Simulation summary

r²SCAN+rVV10 gives the reaction La-O + CH3OH → La-OCH3 + H-O of one molecule with one La-O bond in amorphous LaAlO3 (at one 2.68 Å bond picked as typical, with the attacked La bonded to 6 O, and the leaving O to 1 Al and 3 La at angles of 92°, 100° and 141° to the bond, with the molecule beside it, before it reacts) (remark: a learned potential made the glass; other bonds change too) a La···O separation of the attacked centre and the leaving atom of 2.70 Å, a d(La–O) between the attacked atom and the O from the molecule of 2.59 Å, a separation of the migrating hydrogen from the molecule-derived oxygen of 1.01 Å and a leaving O–transferred H separation of 3.28 Å. HISS predicts that H interstitial in an amorphous In-Sn mixed oxide (In:Sn = 9:1 by moles of metal) (remark: a learned potential made the glass; not checked against measurements) has a standard deviation over sites of the lowest single-hop barrier for proton transfer to another O, charge +1 of 0.29 eV. r²SCAN on PBEsol geometries predicts that Zn randomly substituted for W in W [Im-3m] (6.0 for every 100 atomic sites of the perfect crystal) has an electronic density of states at the Fermi energy, N(EF) of 0.42 states/(eV atom). finite-field PBEsol gives those unreacted O-H bonds that were held in place (5 per cell) around the step O-H* + Si(nPr)Cl3 → O-Si(nPr)Cl2* + HCl on Q³ α-cristobalite SiO2(101) surface (4.9 SiOH nm⁻²) (A_cell = 1.6 nm²) (remark: not checked against measurements; the product may have lower forms; each bond is taken as a local mode) a summed IR stretch intensity (after the step, E ⊥ surface) of 36 km/mol.